trigonal ordered GaP₀.₅As₀.₅ (space group P3m1, #156)
functional: r²SCAN+D3(BJ)
remark: doubtful: it includes the strain energy of another functional's geometry
E_f: -0.46 eV atom⁻¹

CdSnSb2 (space group R3m)
functional: DFT-PBEsol
lattice parameter a: 4.622 angstrom
length of lattice vector c: 22.29 angstrom
volumetric mass density: 5.732 g/cm^3
mean nearest-neighbour (NN) spacing: 2.783 angstrom
shortest Sb nearest-neighbour distance: 2.733 angstrom
maximum first-shell Sb–neighbour separation r_max: 2.917 angstrom

rhombohedral InGa₂Al₂Sb₅ (space group R3m, #160)
functional: DFT-PBE
mean atomic volume: 31.5 Å³ per atom

GaGeSiO6 (space group P2), +1.5% biaxial strain in the (010) plane
functional: DFT (LDA)
D(E) averaged from about 0.2 eV below to about 0.2 eV above E_F: 0.876 states/eV per atom
energy difference ΔE with respect to the unstrained lattice: 0.915 meV per atom
mean biaxial stress (tension positive): 0.789 GPa